According to r2SCAN+U, Tl3SrNi2F9 (P-3m1) has a sizes of spin moments (with spin-orbit coupling, Ni) of 1.74 μB. At the DFT-r2SCAN level, UMn4P2 (P42/mnm) shows a sizes of spin moments (with spin-orbit coupling, U) of 2.35 μB and a sizes of spin moments (with spin-orbit coupling, Mn) of 3.18 μB.